DFT results

At the r2SCAN+rVV10 level, Sc replacing Al at the 180° (21-30) DW in wurtzite-phase AlN (IDB* with kinks every 2½ cells, wall stepping by motion of these kinks, -2% biaxial strain perpendicular to the polar axis, charge state 0, one defect per 81 Å² of wall area) (remark: not checked against measurements) shows an E_bind (defect–wall, positive when attractive) of 0.038 eV and an absolute energy difference between the two domains of 0.000 eV.
According to HSE06 hybrid DFT, interstitial Ga (Ga_{i}) in ZnGaInO4 (P2/m) (Ga and Zn ordered in rows, charge +2, spin 1/2, about Cs symmetry, nucleus: O with 1 Zn at 2.04 Å and 3 In at 2.10 to 2.16 Å, 2.1 Å from the atom with the most spin, mean of 2 alike) (remark: this charge is never the stable one) has a ¹⁷O HFC principal value Aii (lowest in magnitude) of -61.7 MHz, a ¹⁷O principal hyperfine coupling constant (middle by magnitude) of -61.9 MHz, a ¹⁷O principal hyperfine coupling constant (largest in magnitude) of -99.5 MHz and a core correction A1c to the ¹⁷O Fermi-contact hyperfine coupling of 9.43 MHz.
According to LAK + defect scattering theory, Hf on the Si site (Hf_{Si}) in HfSi2 (Cmcm) (Wyckoff 4c site of Si, shortest interatomic distance 2.58 Å (to Si)) (remark: not checked against measurements) has a direction-averaged residual resistivity per atomic percent in the dilute limit of 89.0 μΩ cm per at.%.
According to HSE06 hybrid DFT, one added water molecule (whole or as two hydroxyls) in amorphous In-Ga-Zn oxide (In:Ga:Zn = 1:1:2) (at a site beside a void where it rests at charge 0 as two hydroxyls, with O bonded to Ga at 1.87 Å, Zn at 2.03 Å, and O bonded to Zn at 2.04 Å, Zn at 2.19 Å, In at 2.19 Å, Fermi level at the conduction band minimum, against water vapour) (remark: a learned potential made the glass; not checked against measurements, and a related check on crystals missed; without dispersion; one site in one model; includes a lasting rearrangement of the glass) has a formation energy in charge state 0 of -0.77 eV.